| formula | symmetry | case | method | remark | result |
|---|---|---|---|---|---|
| gallium phosphide | No. 166 | neutral H_i defect, 28-atom cell, P-rich | SevenNet-0 (machine-learned potential) | - | ΔEf 0.72 eV |
| Fe2Pt | No. 227 | neutral Fe_Pt defect, 24-atom cell, Pt-rich | MS-PBEl | doubtful: it includes the strain energy of another functional's geometry | ΔEf 1.43 eV |
| wolframite indium niobate | - | Mn_In defect, 1 in 4 | r2SCAN | - | M_tot per cell 4 μ_B; highest spin moment of any atom 3.481 μ_B |
| cobalt(III) chloride | No. 12 | Ir_Co defect, 1 in 8 | HSE06 | - | calculated largest gap near EF 2.514 eV; calculated energy gap between occupied and unoccupied states 2.514 eV |
| CoNiB2 | No. 26 | - | HSE06 | - | volume per atom 7.6 Å3/atom |
| NiCu4Al5 | P4/mmm | (101) surface, 11.6 Å film | LDA | doubtful: it includes the strain energy of another functional's geometry | surface energy per unit area 1.73 J m-2 |
| Sc2HfIr3 | P4/mmm | (110) surface, 6.6 Å film | vdW-DF3-opt2 | - | E_vac − EF 4.52 eV |
| SnGe5 | No. 186 | As_Ge defect (site 4 of 5), 1 in 40 | r2SCAN | doubtful: the moment doesn't fit the electron count, so bands are partly filled on this k-mesh | M_tot per cell 0.509 μ_B; highest spin moment of any atom 0.031 μ_B |